First-principles data

CaV2O6 (calcium vanadium oxide) (C2/m, no. 12) by DFT (PBEsol) (remark: doubtful) -> mean atomic volume 15 Å3/atom
AsAt3 (R-3, no. 148), under 6 GPa pressure by PET-MAD-S 1.6+D3(BJ) (machine-learned potential) -> mean atomic volume 33 Å3/atom